Calculated properties

crystal; system; method; remark; log10 of the relative uptake rate on Ru(0001) versus SiO2 at 150 °C; log10 of the relative uptake rate on Ru(0001) versus SiO2 at 250 °C; log10 of the relative uptake rate on Ru(0001) versus SiO2 at 350 °C
Ru(0001) (clean) vs. a-SiO2 (4.1 OH nm⁻²); "initial uptake of HfCl4 after the inhibitor butanal (100 Pa; a full layer wherever it stays), precursor partial pressure 10 Pa"; transition-state theory on r2SCAN+rVV10 (no better than guessing on published processes); "this method missed its lab check on sticking probabilities; first steps on ideal surfaces, not a film's selectivity; one patch of a glass that a learned potential made; the slab has a lower form; this approach missed its lab check on selectivity; uptake on Ru(0001) is rough"; -2.6; -3.0; -3.2